Simulation summary

formula	space group	system	theory	MLIP migration barrier of interstitial H along the lowest-energy path [eV]
Nd2Sn2O7	Fd-3m	ion: H, by: interstitial, directions: 1	a learned potential (on structures that it relaxed and DFT didn't)	0.701
CuGeAsTe	No. 160	ion: H, by: interstitial, directions: 1	a learned potential (on structures that it relaxed and DFT didn't)	0.47
layered perovskite K$_{2}$SrTa$_{2}$O$_{7}$	-	ion: H, by: interstitial, directions: 1	a learned potential (on structures that it relaxed and DFT didn't)	0.734
Ba$_{3}$MnNb$_{2}$O$_{9}$	No. 164	ion: H, by: interstitial, directions: 1	a learned potential (on structures that it relaxed and DFT didn't)	0.638
ζ-Ti$_{4}$N$_{3}$	-	ion: H, by: interstitial, directions: 1	a learned potential (on structures that it relaxed and DFT didn't)	0.44
spinel Zn$_{2}$SnO$_{4}$	No. 227	ion: H, by: interstitial, directions: 1	a learned potential (on structures that it relaxed and DFT didn't)	0.235
CrVO4-type VPO$_{4}$	No. 63	ion: H, by: interstitial, directions: 1	a learned potential (on structures that it relaxed and DFT didn't)	0.115
Sr$_{3}$Sn$_{2}$O$_{7}$	No. 63	ion: H, by: interstitial, directions: 1	a learned potential (on structures that it relaxed and DFT didn't)	0.42